First-principles data

| crystal | system | theory | remark | log10 of the reaction probability per collision from the gas (300 °C, if the layer doesn't block it) |
|---|---|---|---|---|
| (CH$_{3}$)$_{3}$CNH$_{2}$* dissociation to (CH$_{3}$)$_{3}$CNH* + H* on PF$_{3}$/Mo(110) with 3.6 PF$_{3}$ species/nm² | surface cell area 1.12 nm² | harmonic transition-state theory on optB88-vdW//rev-vdW-DF2 | the same calculation in rev-vdW-DF2 missed its lab check on clean surfaces' barriers; any barrier to entering the layer is left out; may be too fast, as any rise to the separated fragments isn't counted | 0.0 |
| the reaction Rh(EtCp)(cod)* → Rh(EtCp)* + cod* on Rh(111) precovered with 10.2 H per nm² | 1.57 nm² cell, cod: 1,5-cyclooctadiene | harmonic transition-state theory on optB88-vdW//rev-vdW-DF2 | the same calculation in rev-vdW-DF2 missed its lab check on clean surfaces' barriers; any barrier to entering the layer is left out; DFT didn't follow the whole path; may be too fast, as any rise to the separated fragments isn't counted | -2.9 |
| reaction Ru(C2H5)Cp(CO)2* → Ru(cyclo[CCHCHCHCH])(C2H5)(CO)2* + H* on Ru(0001) precovered with 3.1 C2H5 per nm² | surface cell area 1.59 nm² | harmonic transition-state theory on r²SCAN+rVV10//rev-vdW-DF2 | the same calculation in rev-vdW-DF2 missed its lab check on clean surfaces' barriers; any barrier to entering the layer is left out; may be too fast, as any rise to the separated fragments isn't counted | 0.0 |